DFT results

transition-state theory on RPBE//r²SCAN+rVV10 gives the etch step CHF3(g) → CHF (on 1 N) + 2 F (each on 1 Si), with the surface's Si-N parted (CHF3 breaking its C-F bond) on β-Si$_{3}$N$_{4}$(0001) (clean surface) (1.50 nm² supercell) (remark: not checked against measurements; the surface is metastable, as it has a lower form) a decadic logarithm of the barrier-crossing frequency per vacant site in s⁻¹ from the gas at 1 Torr and 600 °C of 0.7.
r²SCAN ΔSCF on r²SCAN+rVV10 geometries gives a Si atom (bonded to O and 3 C) of intact adsorbed SiMe3(OMe) on Ir(111)-(2×2) with 0.25 ML of O in fcc sites (surface coverage 0.98 nm⁻²) (remark: its lab check passed, but had no case like this; a bond of the surface opens) a Si 2p3/2 binding energy (referenced to the Fermi level, calibrated to one measured line) of 100.61 eV.
r2SCAN gives an O atom (bonded to 1 In, 1 Ga and 2 Zn; to 1 Ga and 2 Zn without the defect; 3.69 Å from the defect) at an O vacancy holding one H (charge -1; as H on metal; the missing O was bonded to 2 Ga and 1 Zn; nearest metals Zn at 1.9 Å, Ga at 2.0 Å, Ga at 2.7 Å, Ga at 3.2 Å and In at 3.4 Å) in amorphous mixed oxide of indium, gallium and zinc in the atomic proportions 1:3:2 (remark: not checked against measurements; a learned potential made the glass; metals trap two of the electrons, and in HSE06 such forms are almost never as stable as charge +1; without the cell's charged background, about 0.2 eV higher per unit of positive charge; with the core hole its sign may differ) an initial-state contribution to the O 1s binding energy shift from the average over O atoms in the defect-free film of -0.42 eV and an O 1s binding energy shift without final-state effects, relative to the same atom in the absence of the defect of 0.01 eV.
ωB97M-V//PBE0-D3(BJ) gives gaseous RhF5 a 2S+1 of the ground state of 3.
optB88-vdW//r²SCAN+rVV10 predicts that the reaction [C5H7O2]* + Hf(NMe2)4 → NMe2* + [C5H7O2]Hf(NMe2)3* (Hf(NMe2)4 = tetrakis(dimethylamido)hafnium) at a full inhibitor layer of acetylacetone (enol) (bound by Hacac → C5H7O2* + ½ H2; 2.7 per nm²), less one molecule per cell, on bare copper(111) (1.48 nm² surface unit cell) (remark: not checked against measurements; a product has no bond to the surface, and might desorb) has a ΔE, separated reactants → adsorbed products of -2.02 eV.
r2SCAN gives an O atom (bonded to 1 Ga and 2 Zn; 3.59 Å from the defect) at interstitial H (charge +1; as a hydroxyl; nearest metals Zn at 2.4 Å, In at 2.5 Å, Zn at 2.8 Å, Zn at 2.9 Å and Ga at 3.2 Å) in InGaZnO$_{4}$ in a low-density amorphous state at 4.75 g/cm³ (remark: such values missed their lab check; a learned potential made the glass; includes a lasting rearrangement of the glass) a ¹⁷O quadrupolar coupling constant C_Q of 5.20 MHz and a η (EFG) of 0.33.
rev-vdW-DF2 on r²SCAN+rVV10 geometries predicts that the reaction Si-N + H2 → Si-H + H-N of one molecule with one Si-N bond in hydrogenated amorphous silicon carbonitride (SiCN:H) with 39% H (modelled as Si36N22C28H54) (at one 1.77 Å bond picked as typical, with the attacked Si bonded to 1 N and 3 C, and the leaving N to 3 Si at angles of 113° and 119° to the bond) (remark: the same calculation in r2SCAN+rVV10 missed its lab check on reaction energies; the glass is a bond-switching model) has a net reaction energy E$_{rxn}$ (reference: molecule in vacuum and empty glass matrix, negative values favorable) of 1.22 eV.
r²SCAN+rVV10 gives rocksalt-structured AlN with 4.17% of its cation sites taken by Mg and 4.17% by Hf (zero pressure, one Al$_{44}$Mg$_{2}$Hf$_{2}$N$_{48}$ SQS) an effective coordination number of Al of 5.9, an average bond length of Al of 2.027 Å, an effective coordination number of Hf of 6.0, an average bond length of Hf of 2.121 Å, an effective coordination number of Mg of 6.0 and an average bond length of Mg of 2.120 Å.
transition-state theory on r²SCAN+rVV10 predicts that one adsorbed Hf atom on an Ru(0001) substrate (remark: this method missed its lab check on barriers; the program warned about an electronic state) has an adatom hop rate per path along the easy diffusion direction at 25 °C of 290000 s⁻¹, an adatom hop rate per path along the easy diffusion direction at 100 °C of 6.7e+06 s⁻¹, an adatom hop rate per path along the easy diffusion direction at 250 °C of 2.4e+08 s⁻¹ and an adatom hop rate per path along the easy diffusion direction at 400 °C of 1.8e+09 s⁻¹.
ωB97X-D3(BJ) predicts that gaseous HfOBr⁺ (singlet, cation of: bromooxohafnium) has a zero-point energy correction of 0.094 eV.
PBEsol gives the band of the symmetric C-H stretch of CH3 bonded to C (6 modes per cell) at the reacting site after the step O-H* + Mo(NtBu)2(NMe2)2 → O-Mo(NtBu)2(NMe2)* + HNMe2 on Q³ α-cristobalite SiO$_{2}$(101) surface (4.9 SiOH nm⁻²) (1.6 nm² supercell) (remark: the product may have lower forms) a mean length of the bonds involved in the stretch of 1.103 Å.
r2SCAN predicts that an interstitial fluorine atom in trimolybdenum silicide in Pm$\bar{3}$n (F at its preferred site, with 1 Si and 3 Mo in its coordination shell) has a Bader charge on F of -0.95 e and a fluorine atomic volume V from Bader partitioning of 7.7 Å3.